Calculated properties

Formula	Symmetry	Case	Theory	Remark	Result	measured
GdFeO3-type lanthanum titanium trioxide	-	-	DFT (r2SCAN)	-	net magnetic moment μ 0.00 Bohr magnetons per atom	LaTiO3 (phase not stated): saturation moment per atom = 0.0014 μB (polycrystal, 4.2 K, weak ferromagnet, approximate value)
praseodymium oxytelluride (Pr₂O₂Te)	I4/mmm	magnesium at the praseodymium position (Mg_Pr)	hybrid DFT (HSE06)	further charges may be stable; 4f levels left out	E(−/0) - E_VBM 0.25 eV; E_CBM - E(−/0) 2.12 eV	-